First-principles data

When the reaction Zn-O + CH3OH → Zn-OCH3 + H-O of one molecule with one Zn-O bond in Zn2SiO4 glass (1.94 Å reactive Zn–O bond, one picked for a low TS, attacked Zn: 4 O neighbours, leaving-group O: 1 Si and 2 Zn neighbours at 91° and 164° to the bond, product state) is calculated with r²SCAN+rVV10 (remark: a learned potential made the glass; other bonds change too; the attacked bond doesn't fully break), the interatomic distance from the attacked Zn center to the leaving-group O is 2.20 angstrom, the Zn–O distance (attacked atom to the molecule's O) is 2.13 angstrom, the O(molecule)–H(transferred) distance is 1.67 angstrom and the r(leaving O···transferred H) is 1.01 angstrom.